Within PBE0-D3(BJ)//ωB97X-D3(BJ), gaseous SiF3(NHtBu) (name: (tert-butylamino)trifluorosilane) (remark: not checked against measurements) is found to have an IE_v of 9.65 eV and an adiabatic ionization potential of 9.05 eV.